First-principles data

At the r2SCAN+D3(BJ) level, a neutral O interstitial (O(i)) in ordered ThSi0.5Ge0.5O4 (I-4m2, no. 119) (48-atom cell, μi = μi(pure element)) shows an E_form of 1.41 eV. According to SCAN, a neutral Si vacancy (site 1 of 2) in GeSi5N8 (I-4) (28-atom cell, from the pure elements) (remark: doubtful: it includes the strain energy of another functional's geometry) has an E_form of 10.27 eV. At the PBE level, a neutral Zn monovacancy (V(Zn)) (site 1 of 2) in ordered Mg0.5Zn0.5O (R3m, no. 160) (32-atom cell, μi = μi(pure element)) shows an E_form of 5.41 eV. According to LAK, a neutral lattice vacancy (V(Os)) in Os (P6_3/mmc, no. 194) (36-atom cell, μi = μi(pure element)) (remark: doubtful: it includes the strain energy of another functional's geometry) has an E_form of 2.56 eV. At the MACE-MPA-0 (machine-learned potential) level, a neutral Al vacancy in In3Al2P5 (Imm2) (30-atom cell, from the pure elements) shows an E_form of 3.79 eV. At the PBE level, a neutral As-on-In antisite (3-fold site) in In2Ga4N3As3 (P3m1) (36-atom cell, from the pure elements) shows an E_form of 2.06 eV. At the PBEsol level, a neutral H interstitial (H(i)) in intermetallic NiAl2 (P-3m1, no. 164) (27-atom cell, Ni-rich growth conditions) shows an E_form of 0.11 eV. According to PBEsol, a neutral Pd-on-Na antisite (Pd(Na)) in intermetallic Na4Pd3AuPb4 (C222, no. 21) (24-atom cell, μi = μi(pure element)) has an E_form of 0.73 eV. According to rVV10, a neutral Te interstitial (Te(i)) in ordered HfSSe0.5Te0.5 (P3m1, no. 156) (24-atom cell, μi = μi(pure element)) has an E_form of 2.87 eV. At the PET-MAD-S 1.6+D3(BJ) (machine-learned potential) level, a neutral N monovacancy (V(N)) (site 1 of 4) in tantalum niobium nitride TaNb5N6 (Pmm2, no. 25) (24-atom cell, μi = μi(pure element)) shows an E_form of 3.78 eV. According to PET-OMat-S (machine-learned potential), a neutral N vacancy (site 8 of 16) in Si2GeN4 (P1) (28-atom cell, from the pure elements) has an E_form of 3.79 eV. According to LDA, a neutral B interstitial (B(i)) in HfNbCN (R3m, no. 160) (28-atom cell, μi = μi(pure element)) has an E_form of 3.43 eV. At the SevenNet-0 (machine-learned potential) level, a neutral Se-on-S antisite (Se(S)) (site 3 of 5) in a sheet of TiSn3S7Se (36-atom cell, μi = μi(pure element)) shows an E_form of 0.08 eV. According to PBE+D3(BJ), a neutral Cl monovacancy (V(Cl)) in alpha-MgCl2 (R-3m, no. 166) (36-atom cell, Mg-rich growth conditions) has an E_form of 1.66 eV. According to PET-OMat-S+D3(BJ) (machine-learned potential), a neutral Sn monovacancy (V(Sn)) in a sheet of cadmium tin chloride CdSnCl6 (32-atom cell, μi = μi(pure element)) has an E_form of 8.76 eV. According to r2SCAN, a neutral Bi-on-Sb antisite (Bi(Sb)) in a sheet of GeBiSbSe4 (28-atom cell, μi = μi(pure element)) (remark: doubtful: it includes the strain energy of another functional's geometry) has an E_form of -0.41 eV. According to PET-MAD-S 1.6 (machine-learned potential), a neutral Hf monovacancy (V(Hf)) (site 1 of 3) in Hf2CN (C2/m, no. 12) (24-atom cell, μi = μi(pure element)) has an E_form of 6.17 eV. At the PET-OMAD-S (machine-learned potential) level, a neutral H interstitial (H(i)) in zirconium tantalum carbide ZrTaC2 (R-3m, no. 166) (28-atom cell, μi = μi(pure element)) shows an E_form of 1.14 eV. According to PET-OMat-S (machine-learned potential), a neutral Ta monovacancy (V(Ta)) in intermetallic TaCo2 (R-3m, no. 166) (+1% biaxial (111) strain, 24-atom supercell, Co-rich conditions) has an E_form of 1.79 eV. At the SevenNet-0 (machine-learned potential) level, a neutral Pd monovacancy (V(Pd)) in intermetallic Ir2Pd (I4/mmm, no. 139) (27-atom cell, Pd-rich growth conditions) shows an E_form of 0.88 eV. According to PET-OMat-S (machine-learned potential), a neutral S-on-Ge antisite in GeS2 (I-42d) (24-atom cell, Ge-rich) has an E_form of 3.74 eV. At the PBEsol level, a neutral Mg monovacancy (V(Mg)) (site 1 of 2) in ordered Mg0.75Zn0.25O (Cmmm, no. 65) (32-atom cell, μi = μi(pure element)) (remark: doubtful: the cell isn't fully relaxed) shows an E_form of 7.30 eV. According to MACE-MPA-0 (machine-learned potential), a neutral Fe-on-Ru antisite (Fe(Ru)) in Heusler Ru2FeSn (32-atom cell, μi = μi(pure element)) has an E_form of 0.22 eV. At the PBEsol level, a neutral O vacancy (site 2 of 3) in Ta2O5 (Cmmm) (28-atom cell, Ta-rich) shows an E_form of 1.83 eV.